Simulation summary

According to PBEsol, a single O adatom on Ir(110) (remark: not checked against measurements) has a ΔE_ads from the free atom (negative = exothermic) of -5.994 eV. According to HSE06, a Mo dopant on a Zn site (Mo_Zn) in wurtzite zinc oxide (net spin 0 μB at charge +4 and 1 μB at charge +3) (remark: an unsure charge correction) has a transition level (4+/3+) above Ev of 0.43 eV and a transition level (4+/3+) below Ec of 2.12 eV. At the PBEsol on HSE06 geometries level, a Sb dopant on a N site (Sb_N) in wurtzite aluminum nitride (charge -1, spin 1/2, about Cs symmetry, nucleus: Sb with 4 Al at 2.36 to 2.41 Å, part of the defect, 2.41 Å from the atom with the most spin) (remark: the isotropic part lacks core polarization; in a test radical the isotropic part was over 25% off the all-electron value) shows a ¹²¹Sb isotropic hyperfine parameter a of -11.4 MHz and an axial hyperfine parameter b of ¹²¹Sb (A∥ = A_iso + 2b) of 0.75 MHz. According to r2SCAN, an O atom (bonded to 3 In and 1 Zn; 3.81 Å from the defect) at an O vacancy (charge 0; the missing O was bonded to 1 Ga and 3 Zn; nearest metals Zn at 1.5 Å, Ga at 1.6 Å, Zn at 2.0 Å, Zn at 2.7 Å and Zn at 3.5 Å) in amorphous In-Ga-Zn oxide (In:Ga:Zn = 1:3:6) (remark: such values missed their lab check; a learned potential made the glass) has a NQCC C_Q for ¹⁷O of 4.90 MHz and an asymmetry parameter η of the electric field gradient tensor of 0.46. At the r2SCAN level, indium [I4/mmm] (body-centred tetragonal structure, in shear on (011) along [1-11], other stresses relaxed) (remark: not checked against measurements; in r2SCAN the structure is unstable, or nearly so, even before it's strained; so low a stress is rough, and there may be a later peak; the functionals may not fail in the same way; earlier instabilities weren't tested) shows a critical engineering shear strain at the stress peak of 7.0 %. According to PBEsol, a single Fe adatom on Rh(111) has a distance to the closest Rh atom at the transition state for the easiest surface hop of 2.28 Å, a hTS of the easiest hop (zero at the clean surface's outermost atom) of 1.78 Å, a net atomic charge from Bader analysis at the saddle of the easiest hop of 0.49 e and an adatom spin moment magnitude (Hirshfeld) at the lowest-barrier hopping saddle point of 3.35 μB. According to CCSD(T)//ωB97X-D3(BJ), the gas-phase protolysis B(CH3)3 + PH3 → CH3B(CH3)PH2 + CH4 (remark: the same calculation in ωB97M-V missed its lab check on activation energies) has an enthalpic barrier at 298 K from infinitely separated reactants along the singlet reaction path of 115.4 kJ mol⁻¹. At the harmonic transition-state theory on r²SCAN+rVV10//rev-vdW-DF2 level, SiH2I2* scission to SiH2I* + I* on Si-terminated PtSi (011) (axis convention b < a < c) precovered by 5.1 F nm⁻² (1.58 nm² cell) (remark: the same calculation in rev-vdW-DF2 missed its lab check on clean surfaces' barriers; the barrier may be too high, as the path starts above the reactants' lowest state; the surface itself rearranges; the layer rearranges into a higher form than its reference, and a lower one may exist) shows a 300 °C reverse rate constant per site at unit coverages, log10(k/s⁻¹) of 3.1 and a log10 of the reactive uptake coefficient at 300 °C, excluding site blocking by the layer of -10.1.